According to r2SCAN meta-GGA, YBi3O6 (R-3) has a separation between the STH level and the top of the valence band of 1.37 eV and an E_ST (hole) of 0.539 eV.
At the r2SCAN meta-GGA level, betaII-lithium zinc silicate shows a separation between the STH level and the top of the valence band of 1.82 eV and an E_ST (hole) of 0.65 eV.
According to r2SCAN meta-GGA, P2O5 (diphosphorus pentoxide) (Fdd2) has a separation between the STH level and the top of the valence band of 3.01 eV and an E_ST (hole) of 1.31 eV.
According to r2SCAN meta-GGA, X2-scandium oxyorthosilicate (C2/c) has a separation between the STH level and the top of the valence band of 2.43 eV and an E_ST (hole) of 0.94 eV.
At the r2SCAN meta-GGA level, GaAl2N3 (Cm) shows a separation between the STH level and the top of the valence band of 0.67 eV and an E_ST (hole) of 0.01 eV.
At the r2SCAN meta-GGA level, Y2Ti3O9 (Pnma) shows a separation between the STH level and the top of the valence band of 1.63 eV, an E_ST (hole) of 0.67 eV and a STH level depth on oxygen of 1.63 eV.
According to r2SCAN meta-GGA, ZrO2 (zirconium dioxide) (Pca21) has a separation between the STH level and the top of the valence band of 1.51 eV and an E_ST (hole) of 0.52 eV.
At the r2SCAN+rVV10 level, XeNO3F (xenon fluoride nitrate) (P21/c) shows a separation between the STH level and the top of the valence band of 1.81 eV and an E_ST (hole) of 0.766 eV.
According to r2SCAN meta-GGA, Na2ZnSiO4 (Pc) has a separation between the STH level and the top of the valence band of 1.60 eV and an E_ST (hole) of 0.56 eV.
According to r2SCAN meta-GGA, Na2Sb4O11 (R-3c) has a separation between the STH level and the top of the valence band of 1.90 eV, an E_ST (hole) of 0.74 eV and a STH level depth on oxygen of 1.90 eV.
According to r2SCAN meta-GGA, K2Zn2O3 (P21/c) has a separation between the STH level and the top of the valence band of 0.81 eV and an E_ST (hole) of 0.166 eV.
According to r2SCAN meta-GGA, Li3BN2 (lithium boron nitride) (P42/mnm) has a separation between the STH level and the top of the valence band of 1.15 eV and an E_ST (hole) of 0.27 eV.
At the r2SCAN meta-GGA level, Ag3ScCl6 (R-3) shows a separation between the STH level and the top of the valence band of 1.53 eV and an E_ST (hole) of 0.611 eV.
At the r2SCAN+rVV10 level, RbSbF5 (P1) shows a separation between the STH level and the top of the valence band of 3.31 eV and an E_ST (hole) of 1.293 eV.
At the r2SCAN+rVV10 level, Mg2BN2Br (C2/c) shows a separation between the STH level and the top of the valence band of 0.91 eV and an E_ST (hole) of 0.29 eV.
At the r2SCAN meta-GGA level, SrTe3O8 (P42/m) shows a separation between the STH level and the top of the valence band of 1.34 eV and an E_ST (hole) of 0.48 eV.